tetragonal Zr2Ir (I4/mcm)
functional: LDA
volume: 19.3 Å³ per atom